HSE predicts that Bi16O40S7Se (space group P1) has a calculated band gap of 3.99 eV.

r²SCAN gives Mn3Co2 (space group P4132) a formation energy of -0.03 eV/atom.

r²SCAN predicts that TaGaSrBaO6 (space group F-43m) has a formation energy of -3.02 eV/atom.

r²SCAN gives the (112) face of Fe-Co compound Fe3Co4 (space group I4/mmm) a work function of 4.46 eV.

r²SCAN gives LiYGa4 (space group P-6m2) a magnetic moment of 0.00 μB/atom.

HSE06 with spin-orbit coupling predicts that ZnCu2GeTe3S (space group Cm) has a calculated band gap of 0.37 eV.

r2SCAN+rVV10 predicts that GaSiSe3 (space group R-3) has a volume of 22.9 Å³/atom.

r²SCAN gives ThCr2Si2-type Co2LaSi2 (space group I4/mmm) a spin polarisation of the current, negative for the minority spin of 0.00 %, a lowest plasma frequency of any direction of 3.28 eV, a highest plasma frequency of any direction of 4.14 eV, a resistivity times mean free path of 15.3 10⁻¹⁶ Ω m², a resistivity times mean free path, along the best axis of 11.8 10⁻¹⁶ Ω m² and a resistivity times mean free path, along the worst axis of 18.0 10⁻¹⁶ Ω m².

r²SCAN gives the yttrium nickel silicide Y2Ni5Si3 (space group Ibam) a formation energy of -0.71 eV/atom.

r2SCAN+rVV10 gives InGa2AlO6 (space group Cm) a magnetic moment of 0.00 μB/atom.

r²SCAN predicts that Sc2C3N6 (space group R-3c) has a density of 2.35 g/cm³, an energy above competing phases of -66 meV/atom and a cohesive energy of 6.29 eV/atom.

GGA-PBEsol gives the scandium thallium boride Sc3TlB (space group Pm-3m) a density of 5.85 g/cm³, an energy above competing phases of 99 meV/atom and a states at Fermi level of 0.93 per eV per atom.

r2SCAN+rVV10 predicts that the (101) surface of Ac2SnTe (space group I41/amd) has a work function of 3.19 eV.

the study of a defect in DD-RSH-CAM (with r2SCAN+rVV10's lattice and size correction) predicts that a vacancy on the phosphorus sublattice (VP) in In3AsP2 (space group Cc) has a defect's acceptor level by DD-RSH-CAM, above the valence-band top of 0.99 eV, a distance of the P vacancy's deepest level from a band edge, by DD-RSH-CAM of 0.15 eV and a defect's donor level by DD-RSH-CAM, below the conduction-band bottom of 0.13 eV.

r²SCAN predicts that the Mn-Co-Al compound Mn2Co3Al (space group Cmmm) (elements: Co and Mn) has an energy of the cheapest swap of Co and Mn of 0.15 eV.

HSE gives In2ZnGeO6 (space group R3) a calculated least direct gap of 3.34 eV.

r2SCAN+rVV10 predicts that the Ag-Ga compound AgGa2 (space group P4/mmm) has a bulk modulus of 79 GPa.

r²SCAN predicts that the (101) face of SnLi2TeO6 (space group Pnn2) (remark: may be polar) has a surface energy of 1.13 J/m2.

r²SCAN gives the Y-Zr-Ir compound YZr3Ir2 (space group Pmc21) a bulk modulus of 123 GPa.

r²SCAN predicts that the Li-Pd-Al compound LiPdAl2 (space group Fm-3m) has a shear modulus of 62 GPa and a Young's modulus of 158 GPa.

r2SCAN, for its lowest face predicts that the Zr-In-Bi compound Zr10In3Bi3 (space group P-62m) has a surface energy of 1.30 J/m² and a work function of 3.44 eV.

r²SCAN predicts that the (100) face of titanium gallium hydride Ti3GaH (space group Pm-3m) has a surface energy of 1.96 J/m2.

DD-r2SCANH with spin-orbit coupling predicts that Ca3TeO6 (space group P21/c) has an excess of the least direct gap over the band gap by DD-r2SCANH of 0.30 eV.

r²SCAN predicts that Sc2TeS2 (space group Fddd) has a bulk modulus of 57 GPa.